First-principles data

YCs3F6 in Fm-3m / HSE06+SOC / calculated smallest valence-to-conduction band gap at the same k-point: 7.766 eV
ErRbS2 in R-3m, at 6 GPa / DFT-PBEsol / relative volume variation: -10.11 %